Calculated properties

Crystal, Symmetry, Case, Method, Remark, E_surf [J/m²], experiment
Tl3InSb2Te2Se4, C2/m, (001) surface, r²SCAN, -, 0.2, -
SnGeSbP(210) surface, P4mm, -, r2SCAN+rVV10, -, 0.7, -
Be7SnTe8(0001) surface, P3m1, -, r2SCAN+rVV10, -, 0.3, -
TiTe3, P21/m, (101) surface, r2SCAN+rVV10, -, 0.3, -
HgS(110) surface, C2/c, -, r²SCAN, -, 0.1, -
TlNbSe3(100) surface, Cmc21, -, r2SCAN+rVV10, perhaps lowered by a distortion, 0.3, -
BaNi2Ge, P63/mmc, "(0001) surface, no spin", r²SCAN, -, 0.8, -
YOF(100) surface, Pbca, -, r²SCAN, -, 0.9, -
Cu2ZnTiTe4(110) surface, P-42m, -, r²SCAN, -, 0.5, -
SnGe, F-43m, (211) surface, r²SCAN, -, 0.9, -
2H-Si(20-21) surface, -, -, r²SCAN, -, 1.4, Si (Fd-3m): surface energy 1.24 J/m²
NF3(310) surface, I-43m, -, r2SCAN+rVV10, -, 0.1, -
TaZn2(100) surface, Fd-3m, -, r2SCAN+rVV10, -, 2.6, -
Cd3ZnSn4As8, P-4, (001) surface, r2SCAN+rVV10, -, 0.8, -
CdBe2Te3(100) surface, Cmc21, -, r2SCAN+rVV10, -, 0.4, -
Li2Ti5Mo3O20(015) surface, Pnc2, -, r²SCAN, -, 1.0, -
HfZr2TiO8(001) surface, P21, -, r2SCAN+rVV10, -, 1.6, -
Mo2GeAs(20-21) surface, P-6m2, -, r²SCAN, -, 1.7, -
Bi2SeS2(301) surface, Pnma, -, r2SCAN+rVV10, -, 0.4, -
OF2(100) surface, Aea2, -, r2SCAN+rVV10, -, 0.1, -
K2ZnV2O7(001) surface, P-421m, -, r2SCAN+U, -, 0.4, -
Cs4KSiBiAs2(102) surface, P21/m, -, r²SCAN, perhaps lowered by a distortion, 0.2, -
Cd3O2Se(131) surface, Cmcm, -, r2SCAN+rVV10, perhaps lowered by a distortion, 0.5, -
Sc5SiSe4(310) surface, I4/m, -, r²SCAN, -, 0.6, -